hybrid DFT (HSE06) run on c-silicon, substitutional Cr (Cr_Si), charge -1, spin 3/2, about C3v symmetry, nucleus: Si with 4 Si at 2.33 to 2.36 Å, 4.01 Å from the atom with the most spin, mean of 3 alike (remark: the isotropic part lacks core polarization) finished: principal ²⁹Si hyperfine value (smallest in size) = -11.3 MHz, principal ²⁹Si hyperfine value (middle in size) = -11.3 MHz, principal ²⁹Si hyperfine value (largest in size) = -14.2 MHz